DFT results

We ran r2SCAN linear response on α′-CoFe (transition: Curie) and found that its mean-field Curie temperature by linear response is 3083 K, its Curie-Weiss temperature by linear response is 2705 K, its magnon bandwidth by linear response is 1467 meV and its spin-wave stiffness by linear response is 639 meV Å².